formula & space group & system & theory & net spin moment [Bohr magnetons per atom] \\
\hline
Cr$_{5}$P$_{4}$I$_{4}$ & P3m1, #156 & - & PBEsol & 0.97 \\
Mn$_{2}$CoNiSb$_{2}$ & R3m, #160 & +1.6% biaxial strain parallel to (11$\bar{2}$0) & PW91 & 1.18 \\